DFT results

| compound | space group | system | method | result |
|---|---|---|---|---|
| Cs4BaSr3Bi4 | I-42m | biaxially strained by -1.6% in the (001) plane | HSE | unit-cell parameter a 8.174 angstrom; c-axis lattice parameter 18.34 angstrom; crystallographic density Dx 4.790 g cm⁻³; ⟨dNN⟩ 3.578 angstrom; shortest Ba–neighbor distance in the first coordination shell 3.486 angstrom; longest Ba–X distance (X = first-shell neighbor) 3.486 angstrom |
| IrSnTe4 | P-1 | - | GGA-PBEsol | unit-cell parameter a 4.078 angstrom; b 6.778 angstrom; c-axis lattice parameter 7.037 angstrom; crystallographic density Dx 8.372 g cm⁻³; ⟨dNN⟩ 2.706 angstrom; average distance from Sn to its 6 nearest neighbors 2.948 angstrom |
| AlB2N3 | Cm | pressure: 2.5 GPa | r²SCAN+rVV10 | unit-cell parameter a 5.681 angstrom; b 2.623 angstrom; c-axis lattice parameter 6.970 angstrom; crystallographic density Dx 2.961 g cm⁻³; ⟨dNN⟩ 1.532 angstrom; shortest B–neighbor distance in the first coordination shell 1.471 angstrom |
| Ru2PtGa4 | I4/mmm | - | r²SCAN | unit-cell parameter a 5.943 angstrom; c-axis lattice parameter 6.029 angstrom; crystallographic density Dx 10.55 g cm⁻³; ⟨dNN⟩ 2.586 angstrom |